- Cs2CrCl4 (cesium tetrachlorochromate(II)) (I4/mmm): r2SCAN ΔEf -1.96 eV per atom
- Zr5Sb4 (P63/mcm): r2SCAN ΔEf -0.78 eV per atom
- Ca35WN12Te18 (P1): r2SCANh ΔEf -1.49 eV per atom
- Ba4PtSn11O16 (Pm): r2SCAN ΔEf -1.75 eV per atom